a W2Cr3Ga(01-11) slab (space group P-3m1, trigonal) was studied in DFT (r2SCAN), where its work function equals 4.02 eV.
a SrAl3(10-12) slab (space group P63/mmc, hexagonal) was studied in DFT (r2SCAN), where its work function equals 3.00 eV.
Within DFT (r2SCAN), a TmCoGa5(113) slab (space group P4/mmm, tetragonal) (non-spin-polarized) is found to have a work function of 4.20 eV.
a ScNiAl(101) slab (space group Imma, orthorhombic) (alternative termination, non-spin-polarized) was studied in DFT (r2SCAN), where its work function equals 3.14 eV.
Within DFT-PBEsol, a Nb6O(001) slab (space group C2/m, monoclinic) is found to have a work function of 4.44 eV.
Within DFT (r2SCAN), a PaPt3(10-12) slab (space group P63/mmc, hexagonal) is found to have a work function of 4.60 eV.
a Pd4CuAg(01-13) slab (space group P-3m1, trigonal) was studied in DFT (r2SCAN), where its work function equals 4.90 eV.
Within DFT (r2SCAN), a Ta2Nb3Te4(101) slab (space group C2/m, monoclinic) is found to have a work function of 3.99 eV.
Within DFT (r2SCAN), the (111) surface of TaPt5Al (space group P4/mmm) is found to have a work function of 4.97 eV.
Within DFT (r2SCAN), a HfIrZn(010) slab (space group Cmcm, orthorhombic) is found to have a work function of 4.28 eV.
a Rh2InAl(102) slab (space group P4/mmm, tetragonal) was studied in r2SCAN+rVV10, where its work function equals 4.86 eV.
a Sr5Pt2Cu2Sb4Cl2(0001) slab (space group R-3m, rhombohedral) was studied in r2SCAN+rVV10, where its work function equals 4.30 eV.
an IrAs2(011) slab (space group P2/c, monoclinic) was studied in DFT (r2SCAN), where its work function equals 5.04 eV.
a ScNi(010) slab (space group Cmcm, orthorhombic) (non-spin-polarized) was studied in DFT (r2SCAN), where its work function equals 3.23 eV.
a PdCu6Au5(106) slab (space group P4/mmm, tetragonal) was studied in DFT (r2SCAN), where its work function equals 4.94 eV.
a LiTa3Os4(103) slab (space group I4/mmm, tetragonal) was studied in DFT (r2SCAN), where its work function equals 4.08 eV.
a WPd8(110) slab (space group I4/mmm, tetragonal) was studied in DFT (r2SCAN), where its work function equals 4.75 eV.
a Ti2CuAl3(11-23) slab (space group R-3m, rhombohedral) was studied in DFT (r2SCAN), where its work function equals 4.20 eV.
Within DFT (r2SCAN), a Zr4NbSi4(021) slab (space group Pnma, orthorhombic) is found to have a work function of 3.94 eV.
Within DFT (r2SCAN), a Ca3CrN3(0001) slab (space group P63/m, hexagonal) (non-spin-polarized) is found to have a work function of 2.50 eV.
Within DFT (r2SCAN), a Zr2TlB3(0001) slab (space group P-6m2, hexagonal) is found to have a work function of 4.26 eV.
Within r2SCAN+rVV10, a RbPd2Sb2(001) slab (space group C2/m, monoclinic) is found to have a work function of 1.52 eV.
a W4Ni6Pd5(001) slab (space group Immm, orthorhombic) (non-spin-polarized) was studied in DFT (r2SCAN), where its work function equals 4.59 eV.
a Ta3NbNi2(110) slab (space group Fmm2, orthorhombic) (non-spin-polarized) was studied in DFT (r2SCAN), where its work function equals 4.25 eV.